Calculated properties

Compound, Space group, Theory, Result
Am1 Br6 Cs2 Cu1, Fm3̄m, r2SCAN+rVV10, spectral reflectance R(λ) at 450 nm 11 %; spectral reflectance R(λ) at 550 nm 10 %; spectral reflectance R(λ) at 633 nm 9 %; spectral reflectance R(λ) at 650 nm 9 %
Si1 Sn1 Y1, Cmcm, DFT-r2SCAN, Bader volume averaged over Y sites 16.4 Å³; Bader volume averaged over Sn sites 28.3 Å³; Bader volume averaged over Si sites 25.2 Å³